DFT results

[r²SCAN+U] O12P3Ti2V [R-3c]: incompressibility = 144 GPa
[r²SCAN, with independent particles] RhSbTb [Pnma]: film extinction coefficient at 365 nm = 2.02, film refractive index at 365 nm = 2.67